Simulation summary

AM05 run on BaScCuTe3(010) slab (P2_1/m), 8.5-Å-thick slab finished: conduction band minimum below the vacuum level = 3.2 eV
rMGGAC run on GaAl2P3(110) slab (Cmc2_1), 7.6-Å-thick slab (remark: doubtful: the run may have ended in a false, metastable or unconverged electronic or spin state) finished: conduction band minimum below the vacuum level = 3.7 eV